Simulation summary

formula, space group, case, method, remark, electron effective mass [m_e], experimental value
rhombohedral ScGaIn2O6, #146, strained +1.8% in shear between [11-20] and [0001], GGA-PBEsol, -, 0.28, -
orthorhombic HfWO5, #31, -, PW91, -, 0.75, -
LaNbO4, Pmn21, -, PBE+rVV10L, doubtful, 3.85, -
monoclinic Ga5AlAs6, #8, "(001) biaxial strain, ε = +0.75%", GGA-PBE, doubtful: the gap is so narrow that the bands may be inverted, 0.02, -
orthorhombic ordered Hf0.5Ti0.5O2, #47, [010] axis strained uniaxially by +0.75%, GGA-PBE, doubtful, 1.02, -
monoclinic ordered LiTa0.5Nb0.5O3, #5, -, WC, -, 1.68, -
cubic Rb2KInF6, #225, "(001) biaxial strain, ε = +1.2%", GGA-PBE, -, 0.56, -
orthorhombic PbAs2S4, #62, at 6 GPa, GGA-PBE, -, 0.29, -
tetragonal Al5GaN6, #123, at the lattice parameters of Al5InN6, BLYP, -, 0.50, -
monoclinic GaB3N3As, #8, at 3 GPa, rev-vdW-DF2, doubtful: the gap is so narrow that the bands may be inverted, 0.71, -
GeSc2SeTe3, Imm2, -, GGA-PBEsol, doubtful: the gap is so narrow that the bands may be inverted, 0.45, -
3C-silicon carbide, #216, -, r²SCAN, doubtful: the result may have an error that comes from the set-up or the analysis, 0.29, electron mass = 0.31 m_e (zincblende)
trigonal Pb3HfZr2O9, #156, "+3% (0001) biaxial strain, out-of-plane dimension fixed", GGA-PBEsol, -, 0.39, -
W2Se3Te, P3m1, "+1% biaxial strain in the (0001) plane, other dimensions held", optB88-vdW, -, 0.48, -
AlBN2, P-6m2, -, rev-vdW-DF2, -, 0.78, -
trigonal Cd2ZnS2Se, #156, "(0001) biaxial strain, ε = +0.75%", GGA-PBEsol, -, 0.10, -
rhombohedral InGa2P3, #146, at 4.5 GPa, GGA-PBE, -, 0.14, -
rhombohedral AgBiF4, #166, -, LDA, -, 0.80, -
cubic strontium fluoride, #225, "(110) biaxial strain, ε = -1.6%", GGA-PBE, -, 0.51, -
rhombohedral ordered MgS0.25Se0.25Te0.5, #160, -, GGA-PBEsol, -, 0.20, -
monoclinic Sc2Cd3SnO8, #8, -, GGA-PBEsol, -, 0.30, -
trigonal Mg3H4O5, #164, "uniaxially strained by +2.4% along [1-100], zero transverse strain", PBE+D3(BJ), -, 0.42, -
orthorhombic Zr2HfSiO8, #65, -, optB88-vdW, -, 0.80, -
tetragonal Li2ZnNb2O7, #139, -, r²SCAN+rVV10, -, 0.77, -